Simulation summary

Q: What does DFT (PBEsol) give for Cu₈SeO₃ (space group F-43m)?
A: The refractive index difference n_e − n_o is 0.000.

Task: estimate the r2SCAN meta-GGA result for RbMgAgTe₂ (space group I-4m2) (+0.5% axial strain in the [001] direction) (remark: doubtful: two programs disagree under PBEsol).
Answer: refractive index difference n_e − n_o -0.153

Task: estimate the r2SCAN meta-GGA result for NaAu₃TiS₄ (space group P-43m).
Answer: refractive index difference n_e − n_o 0.000

Q: What does DFT (PBEsol) give for Ba₂SrB₂O₆ (space group R-3m)?
A: The refractive index difference n_e − n_o is -0.151.